First-principles data

When Cu2ScAlO4 (space group P-3m1) is calculated with DFT (PBE), the formation energy is -2.16 eV atom⁻¹. We ran SevenNet-0 (machine-learned potential) on CoRhAl (space group Pmmm) and found that its formation energy is -0.10 eV atom⁻¹. We ran PBE+D3(BJ) on NbW3Se8 (space group Imm2) and found that its formation energy is -0.62 eV atom⁻¹. We ran DFT (LDA) on BaK2S2 (space group P-3m1) and found that its formation energy is -1.74 eV atom⁻¹. When Sc5InN6 (space group C2/m) is calculated with PET-OMat-S (machine-learned potential), the formation energy is -1.58 eV atom⁻¹. When TaAs (space group P-6m2) is calculated with DFT (PBE) (remark: doubtful: it includes the strain energy of another functional's geometry), the formation energy is -0.53 eV atom⁻¹. When Sc2InYN4 (space group Cmmm) is calculated with PET-OMat-S (machine-learned potential), the formation energy is -1.31 eV atom⁻¹. When Cd5S4Se (space group I4/mmm) is calculated with DFT (LDA), the formation energy is -0.57 eV atom⁻¹.